First-principles data

BaMn(PO4)2 (space group P-3) / r²SCAN+U / average spin moment per Mn atom including induced moments: 3 μ_B
IrTl2K2O6 (space group C2/m) / r2SCAN / average spin moment per Ir atom including induced moments: 0.99 μ_B
MnP2S6 (space group R3) / r²SCAN+rVV10 / average spin moment per Mn atom including induced moments: 3 μ_B
SrCoS2O8 (space group R-3) / r²SCAN+U / average spin moment per Co atom including induced moments: 3 μ_B
MnCoKCl6 (space group P1) / r²SCAN+U+rVV10 / average spin moment per Co atom including induced moments: 3 μ_B / average spin moment per Mn atom including induced moments: 4 μ_B
NiMn3Zr2 (space group R-3m) / r2SCAN / average spin moment per Mn atom including induced moments: 2.46 μ_B
PdCuY2O6 (space group P21/c) / r²SCAN+U / average spin moment per Cu atom including induced moments: 1 μ_B
CrRbF4 (space group C2/c) / r²SCAN+U / average spin moment per Cr atom including induced moments: 3 μ_B
Ba2VO9P2 (space group C2/c) / r²SCAN+U / average spin moment per V atom including induced moments: 1 μ_B
MgCo4P2 (space group P42/mnm) / r2SCAN / average spin moment per Co atom including induced moments: 0.69 μ_B
CrNbVO6 (space group P42nm) / r²SCAN+U / average spin moment per Cr atom including induced moments: 3 μ_B / average spin moment per V atom including induced moments: 1 μ_B
AgTeO4 (space group Pca21) / r2SCAN / average spin moment per Ag atom including induced moments: 0.70 μ_B
C8H12MnN2O4S (space group Pmc21) / r²SCAN+rVV10 / average spin moment per Mn atom including induced moments: 5 μ_B
EuNi2V2O8 (space group R-3) / r²SCAN+U / average spin moment per Eu atom including induced moments: 6.99 μ_B / average spin moment per Ni atom including induced moments: 1.98 μ_B
CuBa3Sb2O9 (space group C2/m) / r²SCAN+U / average spin moment per Cu atom including induced moments: 1 μ_B
VRb2I4Br2 (space group C2/m) / r²SCAN+U+rVV10 / average spin moment per V atom including induced moments: 1 μ_B